Calculated properties

Au1 P1 Se4 (P-1)
functional: LDA
remark: doubtful
electron band mass: 0.47 mₑ

K2 Li1 Sb1 (F-43m)
functional: optB88-vdW
computed smallest direct gap: 1.204 eV

MgBeZn4S6 (P3m1)
functional: revM06
computed smallest direct gap: 5.286 eV

Ag2 Ca1 Ge1 S4 (I222)
functional: r2SCAN
lowest optical phonon frequency at Γ (imaginary shown as negative): 51.85 1/cm

As1 In1 S1 Sn1 (R3m), same cell size and shape as InSbSnS
functional: AM05
average DOS within approximately ±0.2 eV of the Fermi level: 0.201 states/eV per atom
mean magnitude of the group velocity on the Fermi surface: 4.786 10⁵ m/s

Ge3 Ni1 Sr1 (I4mm)
functional: r2SCAN
ρ_ph(300 K) in the ab plane: 18.21 μΩ cm
phonon contribution to the c-axis resistivity at 300 K: 27.83 μΩ cm
electron-phonon coupling constant λ: 0.416
mean free path l_e of conduction electrons at 300 K: 8.232 nm

Cu2 Ge1 Sb2 Si1 Zr2 (P-4m2), same cell size and shape as Zr2Cu2GeSiAs2
functional: LDA
average DOS within approximately ±0.2 eV of the Fermi level: 0.222 states/eV per atom

FeIr5 (Cmmm), +2.4% uniaxial strain along [100], other dimensions held
functional: PBEsol
net magnetic moment μ: 0.00 μ_B/atom

B2 N1 P1 (P-4m2), (110) biaxial strain, ε = +2.4%
functional: HSE06
computed smallest direct gap: 2.223 eV

InGaSb2 (P4/nmm)
functional: PBEsol
enthalpy of formation: 0.01 eV/atom

Ta4N3 (I4/mmm), +1.6% uniaxial strain along [001]
functional: r2SCAN
volume per atom: 11.9 Å^3/atom

Li2LaBiSeS3 (Pm)
functional: rSCAN
remark: doubtful: it includes the strain energy of another functional's geometry
alloy formation enthalpy from the P2/m parent compounds Li2LaBiSe4 and Li2LaBiS4: 8.322 meV/atom